DFT results

* Mg3AgZn2 (P4/mmm): PET-MAD-S 1.6 (machine-learned potential) bulk modulus 58 GPa
* scheelite-type lutetium vanadate (I41/a), -2.4% isotropic strain within the (110) plane: SevenNet-0 (machine-learned potential) energy relative to the unstrained cell 8.055 meV/atom, mean in-plane stress, positive in tension -4.484 GPa
* SrO3 (Aea2): DFT (PBEsol) electron effective mass 1.23 m_e
* RbLiBr2 (Immm), -1.5% uniaxial strain along [100]: r2SCAN meta-GGA longest distance from Br to its first shell of neighbours 2.557 Å, mean transverse strain 0.401 %
* MgV2S6 (C2/m): PET-OMAD-S (machine-learned potential) volume 22.4 Å³/atom
* Cs4RbCuO2Se (P4/mmm): r2SCAN+D4 theoretical band gap 1.03 eV
* indium orthotantalate (Cmmm), under +3% shear between [010] and [100]: r2SCAN meta-GGA lowest optical phonon at the zone centre (negative if imaginary) 10.86 cm⁻¹, mean electronic relative permittivity 4.585, long-wavelength refractive index (mean over directions) 2.141
* Rb2LaBiTe4 (P2/m): r2SCAN meta-GGA formation energy -1.24 eV/atom